| Compound | Space group | Case | Functional | Result |
|---|---|---|---|---|
| Si3N4 | - | N PKA, β-Si3N4-type cell of 182 atoms at 0 K, single simulation with 17.2 eV transferred to an atom on a triad axis and bound to 3 Si atoms, momentum transfer ∥ [-0.01 0.26 -0.26 -1], 64° from the direction toward a bonded atom, along a line at a perpendicular distance of 1.5 Å from the N atom 2.4 Å in front | r²SCAN molecular dynamics | distance of the struck atom from its site (at 2.97 fs) 0.45 Å; distance of the struck atom from its site (at 3.74 fs) 0.56 Å; distance of the struck atom from its site (at 5.36 fs) 0.78 Å; distance of the struck atom from its site (at 8.02 fs) 1.11 Å; distance of the struck atom from its site (at 12.28 fs) 1.54 Å; distance of the struck atom from its site (at 18.43 fs) 1.96 Å |
| SiC | F-43m | C PKA, 184-atom simulation box at 0 K, individual trajectory at recoil energy 20.6 eV, 4 bonded Si neighbours, impulse along [0.17 -1 0.01] at 48° to the direction towards one of them, C atom 4.3 Å forward along the recoil axis and 0.7 Å off it | r²SCAN molecular dynamics | distance of the struck atom from its site (at 269.95 fs) 3.34 Å |
| SiGe | F-43m | recoiling Ge atom, bonded to 4 Si, 144-atom cell at 0 K, kicked along [0.32 -0.48 1], 26° from pointing at a bonded neighbour, on a line that passes 1.1 Å from the Si atom 2.2 Å ahead, one trajectory after a recoil of 17.2 eV | r²SCAN molecular dynamics | distance of the struck atom from its site (at 668.33 fs) 0.15 Å; distance of the struck atom from its site (at 996.23 fs) 0.26 Å |